DFT results

Formula; Symmetry; Case; Theory; Remark; Formation energy [eV]
HfZr3; Pmm2, #25; neutral zirconium vacancy (site 3 of 3), supercell size: 32 atoms, chemical potential limit: Hf-rich; r2SCAN+SOC; doubtful: it includes the strain energy of another functional's geometry; 2.51
NbMoCu2Al8; P312, #149; neutral copper vacancy (next to 9 Al and 3 Mo), 36-atom simulation cell, with respect to the elemental phases; r²SCAN; -; 1.28
TiNi9Sb2; P4/mmm, #123; neutral antisite titanium on the nickel sublattice (site 4 of 4), 48-atom simulation cell, with respect to the elemental phases; GGA-PBEsol; -; 0.35
Ti6IrGe2; P-62m; neutral Ti vacancy (13-fold site), 27-atom cell, from the pure elements; r2SCAN+D3(BJ); -; 3.19
Cd3SSe2; P63mc, #186; neutral native cadmium interstitial, 48-atom simulation cell, with respect to the elemental phases; r2SCAN+D3(BJ)-ATM; doubtful; 2.03
Mg7ZnO8; P4/mmm, #123; neutral oxygen vacancy (site 1 of 4), 32-atom simulation cell, with respect to the elemental phases; SevenNet-0+D3(BJ) (machine-learned potential); -; 6.71
ZrRuI6; P31m, #157; neutral native ruthenium interstitial, 24-atom simulation cell, with respect to the elemental phases; rVV10; -; 2.34
alpha-lithium nitridovanadate; -; neutral antisite nitrogen on the lithium sublattice (next to 4 Li, 4 N and 2 V), 48-atom simulation cell, with respect to the elemental phases; HSE; doubtful: it includes the strain energy of another functional's geometry; 3.65
La2Fe2GeSi; P4mm, #99; neutral native iron interstitial, 24-atom simulation cell, with respect to the elemental phases; HSE; doubtful: it includes the strain energy of another functional's geometry; 3.17
Au5Ag4; I4/mmm, #139; neutral native silver interstitial, supercell size: 27 atoms, chemical potential limit: Au-rich; r2SCAN+SOC; -; 5.08
MnBi2GeS6; R3, #146; neutral sulfur vacancy (2-fold site), 30-atom simulation cell, with respect to the elemental phases; rMS-RPBEl; "not the ground state; doubtful: it includes the strain energy of another functional's geometry"; 0.12
KHBrI; Pm, #6; neutral native potassium interstitial, 48-atom simulation cell, with respect to the elemental phases; HSE; doubtful: it includes the strain energy of another functional's geometry; 0.86
Y2Rh5P2; P4/mmm, #123; neutral phosphorus vacancy, 36-atom simulation cell, with respect to the elemental phases; r²SCAN; -; 3.91
Sn4PtS2Se8; P3m1, #156; neutral antisite tin on the sulfur sublattice (next to 3 Pt), 45-atom simulation cell, with respect to the elemental phases; r2SCAN+rVV10; -; 0.63
ZrCu6Ga6; C2/m, #12; neutral antisite gallium on the copper sublattice (site 1 of 2), 26-atom simulation cell, with respect to the elemental phases; GGA-PBEsol; -; 0.60
CoNi5S8; I-4m2, #119; neutral nickel vacancy (4-fold site), 28-atom simulation cell, with respect to the elemental phases; GGA-PBEsol; -; 1.70